Simulation summary

crystal	space group	case	theory	remark	result
Sr(BF4)3	P63/m	-	r²SCAN	-	mean phonon frequency (Sr) 119 cm-1; mean phonon frequency (B) 758 cm-1; mean phonon frequency (F) 322 cm-1
Pb$_3$Fe$_2$F$_{12}$	P$\bar{1}$	-	r2SCAN+U and HSE06	-	highest polar longitudinal frequency 594 cm-1
In$_4$Sn$_3$O$_{12}$	P1	300 K	r²SCAN	-	lattice thermal conductivity within one 100 nm grain (a) 2.4 W/(m K); lattice thermal conductivity within one 100 nm grain (b) 2.3 W/(m K); lattice thermal conductivity within one 100 nm grain (c) 2.3 W/(m K)
LiReO$_2$F$_4$	P$\bar{4}$2$_1$m	mobile holes (h⁺)	r2SCAN + SOC	The holes are so heavy that they may hop rather than move in bands, which the calculation assumes	Seebeck coefficient at 600 K (doping 1e+18 per cm³) 864 μV/K; Seebeck coefficient at 600 K (doping 1e+19 per cm³) 665 μV/K; Seebeck coefficient at 600 K (doping 1e+20 per cm³) 466 μV/K; Seebeck coefficient at 600 K (doping 1e+21 per cm³) 265 μV/K
C$_{10}$H$_{18}$MnN$_4$O$_{10}$	C2/m	-	r2SCAN+U+rVV10	-	highest phonon frequency 3489 cm-1; highest longitudinal phonon frequency at gamma 3487 cm-1
Ba$_2$InGaS$_5$	Cmc2$_1$	mobile holes (h⁺)	HSE06 + SOC	-	highest power factor over relaxation time (300 K) 5.2 ×10¹⁰ W/(m K² s); highest power factor over relaxation time (600 K) 13 ×10¹⁰ W/(m K² s); highest power factor over relaxation time (900 K) 18 ×10¹⁰ W/(m K² s)
ZrCuSiAs-type LaZnAsO	P4/nmm	-	HSE06 + SOC	-	undoped conductivity over relaxation time (600 K) 3.1e-05 ×10¹⁸ per Ω m s; undoped conductivity over relaxation time (900 K) 0.0031 ×10¹⁸ per Ω m s
NdYbS$_3$	Cmcm	300 K	r²SCAN	-	frequency below which heat is carried (50%) 48 cm-1; frequency below which heat is carried (90%) 124 cm-1